rVV10 run on SrCdAsI [R-3m] finished: bulk modulus = 26 GPa
DFT-PBEsol run on CsClF6 [No. 148], under biaxial strain of +1.6% in the (0001) plane, other dimensions fixed finished: computed smallest direct gap = 3.508 eV
mBEEF run on Ti2ZrSe6 [No. 164], ε_[1-100] = -2.4%, uniaxial finished: density of states within about 0.2 eV of the Fermi level = 0.145 states/eV per atom
DFT (r2SCAN) run on Z phase (CrNbN), +4.5% shear, axes [100] and [001] finished: lowest optical phonon at the zone centre (negative if imaginary) = 141.3 cm⁻¹
DFT-PBEsol run on ordered In0.5Al0.5S [No. 62] finished: volume = 23.0 Å³/atom
HSE06+D3(BJ) run on Sn5SiP6 [No. 8] (remark: doubtful: it includes the strain energy of another functional's geometry) finished: energy of mixing from SiP and SnP in the R3m structure = 20.19 meV/atom
GFN1-xTB (tight binding) run on boron nitride [No. 42], +5.4% shear, axes [001] and [010] finished: lowest optical phonon at the zone centre (negative if imaginary) = 636.0 cm⁻¹
hybrid DFT (HSE06) run on VSr3O4 [No. 13] finished: density = 5.207 g/cm³, mean distance to the nearest neighbour = 2.374 Å, lattice constant a = 6.022 Å, lattice constant b = 7.016 Å, lattice constant c = 6.052 Å, β of the conventional cell = 109.6 °
DFT (LDA) run on CdPdRhSc [No. 216] finished: formation energy = -0.71 eV/atom
DFT (r2SCAN) run on Ta5Si [No. 10] (remark: doubtful) finished: density of states within about 0.4 eV of the Fermi level = 0.726 states/eV per atom, highest zone-centre vibration of the computed cell = 317.0 cm⁻¹
hybrid DFT (HSE06) run on TbSF [No. 129] finished: density of states within about 0.2 eV of the Fermi level = 1.066 states/eV per atom, spin polarisation near the Fermi level = -100 %, largest spin moment on one atom = 5.964 μB
r²SCAN+rVV10 run on Zn2Cd3SeSTe3 [No. 8] finished: formation energy = -0.60 eV/atom
hybrid DFT (HSE06) run on ordered CdSe0.6Te0.4 [No. 44], under biaxial strain of +0.8% in the (010) plane finished: longest distance from Cd to its first shell of neighbours = 2.844 Å, strain normal to the (010) plane = -0.714 %
r²SCAN+D3(BJ) run on GaPOSe2S [No. 1] (remark: doubtful: it includes the strain energy of another functional's geometry) finished: energy of mixing from GaPOS3 and GaPOSe3 in the P1 structure = -1.319 meV/atom
PET-MAD-S 1.6 (machine-learned potential) run on Ag2CdI4 [P-42m] finished: formation energy = -0.62 eV/atom
DFT (r2SCAN) run on KSbF6 [Fm-3m] finished: volume = 22.9 Å³/atom
DFT-PBEsol run on MnCo5As [P4/mmm] (remark: doubtful) finished: shear modulus (Hill average) = 111.8 GPa, Young's modulus (Hill average) = 286.1 GPa, elastic constant C11 = 329.5 GPa, elastic constant C12 = 128.4 GPa, elastic constant C13 = 185.4 GPa, elastic constant C33 = 289.3 GPa
DFT (r2SCAN) run on trimagnesium dinitride [No. 194], under biaxial strain of +1% in the (0001) plane (remark: without LO-TO splitting) finished: highest zone-center phonon = 706 cm-1
HLE16 run on Hg2CuBS4 [No. 82] finished: hole mass (harmonic mean over directions) = 0.467 m_e
MACE-MPA-0 (machine-learned potential) run on Na2SnBr4 [Cmmm] finished: formation energy = -1.39 eV/atom
r²SCAN+rVV10+SOC run on trigonal barium silicide, under biaxial strain of +0.75% in the (10-10) plane finished: density of states within about 0.2 eV of the Fermi level = 0.288 states/eV per atom, mean Fermi velocity = 5.667 10⁵ m/s, energy relative to the unstrained cell = 0.681 meV/atom, mean in-plane stress, positive in tension = 0.713 GPa
hybrid DFT (HSE06) run on Ga2In2AsSb3 [No. 8], under 3 GPa pressure finished: computed smallest direct gap = 0.722 eV
DFT-PBEsol run on Al2Au2STeSe2 [No. 5] (remark: doubtful) finished: mean electronic relative permittivity = 9.600, long-wavelength refractive index (mean over directions) = 3.098
hybrid DFT (HSE06) run on TiZr2 [I4/mmm] finished: computed band gap = 0.00 eV